{"formula": "near-interface oxygen vacancy in a-SiO₂/a-InGaZnO₄", "case": "z = 2.2 Å into a-InGaZnO₄ (z = 0 at interface 2), bonding neighbors: 1 Ga, 2 Zn", "xc": "HISS", "remark": "one site in one model; a metastable level in HSE06; the glass itself may hold the carrier; the same calculation in HSE06 missed its lab check", "transition level above valence band of amorphous InGaZnO4 (+1/0) [eV]": 2.72}
{"formula": "near-interfacial V_O defect with one S atom added, a-Al₂O₃ on a-InGaZnO₄", "case": "in the amorphous Al₂O₃, 5.1 Å away from interface 1", "xc": "HISS", "remark": "one site in one model; the same calculation in HSE06 missed its lab check", "transition level above valence band of amorphous InGaZnO4 (+2/0) [eV]": 2.51}